Calculated properties

Mo(110) with half a monolayer of O adsorbed at three-fold hollows in a (2×1) pattern, surface Mo atom (bonded to O and 10 Mo, and to O and C of the adsorbate; 1.2 Å below the adsorbate-free surface's top heavy atom; one of 2 alike) beside intact adsorbed RuCpEt(CO)2, coverage 0.89 × 10¹⁴ cm⁻² | PBEsol ΔSCF on r2SCAN+rVV10 geometries (remark: its lab check passed, but had no case like this) | Fermi-referenced Mo 3d5/2 XPS binding energy calibrated to a single measured peak 228.14 eV | XPS chemical shift of Mo 3d5/2 from the substrate component 0.24 eV